Simulation summary

According to HSE06, hydrogen in an interstitial position in α-arsenic tritelluride (space group C2/m, no. 12) has a distance from the H atom to its nearest neighbour, Te (charge +1) of 1.69 Å and a distance from the H atom to its nearest neighbour, As (charge -1) of 1.54 Å.